Simulation summary

LiCa3SbO6 (R-3c); HSE06; calculated minimum vertical gap between the valence and conduction bands 5.82 eV; calculated Eg (with SOC) 5.48 eV